DFT results

AlGaSe2 [Cm]; DFT (LDA) (remark: doubtful); effective mass of electrons: 0.38 m0
2H-tungsten(IV) selenide; r²SCAN+D3(BJ) (remark: doubtful); effective mass of electrons: 0.49 m0
Br4ClCs2GeI [I4mm, No. 107]; AM05; effective mass of electrons: 0.38 m0
Mo2SeTe3 [P2/m, No. 10], 2D sheet, 4-layer-thick film; r²SCAN+rVV10; effective mass of electrons: 0.60 m0
boron monoselenide (BSe) [Fmm2, No. 42], 2D sheet, number of layers: 1; v2-sregTM (remark: doubtful); effective mass of electrons: 0.27 m0
AsClSe [P3m1, No. 156]; HSE06+D3(BJ); effective mass of electrons: 0.28 m0
Cu2HgS2Se2Sn [Fmm2, No. 42]; DFT-HSE06; effective mass of electrons: 0.09 m0
Mg2SeTe [R-3m, No. 166]; SCAN; effective mass of electrons: 0.26 m0
aluminum orthovanadate (AlVO4) [Cmcm, No. 63]; DFT-r2SCAN (remark: doubtful); effective mass of electrons: 2.40 m0
C4CaCdN4S4 [C2, No. 5]; DFT-PBEsol (remark: doubtful); effective mass of electrons: 1.74 m0
In2Se5 [C2/m, No. 12]; MS-PBEl; effective mass of electrons: 0.22 m0
RbTl3La2In2O8 [C2/m]; DFT-r2SCAN (remark: doubtful); effective mass of electrons: 0.24 m0